DFT results

We ran HSE06 + SOC on CB electrons in monoclinic PbC10N2H8Br2 in C2/m and found that its largest ratio of power factor to scattering time at 300 K is 5.5 ×10¹⁰ W/(m K² s), its largest ratio of power factor to scattering time at 600 K is 6.6 ×10¹⁰ W/(m K² s) and its largest ratio of power factor to scattering time at 900 K is 5.7 ×10¹⁰ W/(m K² s).